DFT results

Formula  Symmetry  Functional  Result
Ag2NaS4Ta  I-42m  r2SCAN+rVV10  net magnetic moment 0.0 μB/atom
Ba2O10RbTa3  P4/mmm  r2SCAN+rVV10  shear modulus 34 GPa; Young's modulus 91 GPa
Br6CsScSr  I-4  r2SCAN+rVV10  formation energy -2.1 eV/atom
BLi3N2  P4_2/mnm  r²SCAN  shear modulus 52 GPa; Young's modulus 126 GPa